Calculated properties

We ran r2SCAN with HSE06 band edges on substitutional magnesium on the yttrium site in YBiO₄ [P2/c] (remark: further charges may be stable) and found that its unpaired-electron count n_unp at a net charge of +3 is 0.00, its unpaired-electron count n_unp at a net charge of +2 is 1 and its unpaired-electron count n_unp at a net charge of -1 is 0.00. We ran r2SCAN with HSE06 band edges on interstitial barium in beta-K2SO4-type Ba₂SiO₄ (remark: further charges may be stable) and found that its unpaired-electron count n_unp at a net charge of +2 is 0.00 and its unpaired-electron count n_unp at a net charge of +1 is 1. We ran r2SCAN+rVV10 with HSE06 band edges on substitutional scandium on the hafnium site in HfS₂ [P6₃/mmc] (remark: further charges may be stable) and found that its unpaired-electron count n_unp at a net charge of 0 is 1 and its unpaired-electron count n_unp at a net charge of -1 is 0.00. We ran r2SCAN with HSE06 band edges on a nitrogen vacancy in Zr₃O₃N₂ [Cm] (site 2a at 0.56 0 0.36) (remark: further charges may be stable) and found that its unpaired-electron count n_unp at a net charge of +3 is 0.00, its unpaired-electron count n_unp at a net charge of +2 is 1 and its unpaired-electron count n_unp at a net charge of +1 is 0.00. We ran r2SCAN with HSE06 band edges on substitutional cobalt on the zinc site in Ba₃ZnNb₂O₉ [P3̄m1] (remark: further charges may be stable) and found that its unpaired-electron count n_unp at a net charge of +3 is 2, its unpaired-electron count n_unp at a net charge of 0 is 3 and its unpaired-electron count n_unp at a net charge of -1 is 2. When germanium on the tellurium site in Ge(TeO₃)₂ [P2₁/c] is calculated with r2SCAN with HSE06 band edges (remark: further charges may be stable), the unpaired-electron count n_unp at a net charge of 0 is 0.00, the unpaired-electron count n_unp at a net charge of -1 is 1 and the unpaired-electron count n_unp at a net charge of -2 is 0.00. When interstitial oxygen in YInO₃ [P6₃cm] is calculated with r2SCAN with HSE06 band edges, the unpaired-electron count n_unp at a net charge of +2 is 0.00, the unpaired-electron count n_unp at a net charge of +1 is 1, the unpaired-electron count n_unp at a net charge of 0 is 0.00, the unpaired-electron count n_unp at a net charge of -1 is 1 and the unpaired-electron count n_unp at a net charge of -2 is 0.00. We ran r2SCAN with HSE06 band edges on interstitial N in MgZn2N2 [P-3m1] and found that its unpaired-electron count n_unp at a net charge of +2 is 1 and its unpaired-electron count n_unp at a net charge of 0 is 1. When interstitial Al in ScAl3N4 [Cm] is calculated with r2SCAN with HSE06 band edges, the unpaired-electron count n_unp at a net charge of +3 is 0.00, the unpaired-electron count n_unp at a net charge of +2 is 1, the unpaired-electron count n_unp at a net charge of +1 is 0.00 and the unpaired-electron count n_unp at a net charge of 0 is 1. We ran r2SCAN with HSE06 band edges on substitutional carbon on the oxygen site in parawollastonite (CaSiO₃) (site 4e at 0.27 0.12 0.39) and found that its unpaired-electron count n_unp at a net charge of -2 is 0.00. When interstitial H in KBH4 [P42/nmc] is calculated with r2SCAN with HSE06 band edges, the unpaired-electron count n_unp at a net charge of +1 is 0.00, the unpaired-electron count n_unp at a net charge of 0 is 1 and the unpaired-electron count n_unp at a net charge of -1 is 0.00. When substitutional nickel on the scandium site in AgScSe₂ [P3̄m1] is calculated with r2SCAN with HSE06 band edges, the unpaired-electron count n_unp at a net charge of -1 is 2 and the unpaired-electron count n_unp at a net charge of -3 is 0.00. When substitutional vanadium on the magnesium site in MgZn₂(AsO₄)₂ [P2₁/c] is calculated with r2SCAN with HSE06 band edges (remark: further charges may be stable), the unpaired-electron count n_unp at a net charge of +3 is 0.00, the unpaired-electron count n_unp at a net charge of +2 is 1, the unpaired-electron count n_unp at a net charge of +1 is 2, the unpaired-electron count n_unp at a net charge of 0 is 3 and the unpaired-electron count n_unp at a net charge of -2 is 1. We ran r2SCAN with HSE06 band edges on a palladium vacancy in Ta₂Pd₃Se₈ [Pbam] (site 2a at 0 0 0) and found that its unpaired-electron count n_unp at a net charge of +2 is 0.00, its unpaired-electron count n_unp at a net charge of +1 is 1 and its unpaired-electron count n_unp at a net charge of -1 is 1. We ran r2SCAN with HSE06 band edges on substitutional aluminum on the tin site in cassiterite (SnO₂) (remark: further charges may be stable) and found that its unpaired-electron count n_unp at a net charge of 0 is 1 and its unpaired-electron count n_unp at a net charge of -1 is 0.00. We ran r2SCAN with HSE06 band edges on substitutional silicon on the nitrogen site in Al₅C₃N [P6₃mc] (remark: further charges may be stable) and found that its unpaired-electron count n_unp at a net charge of 0 is 1 and its unpaired-electron count n_unp at a net charge of -1 is 0.00.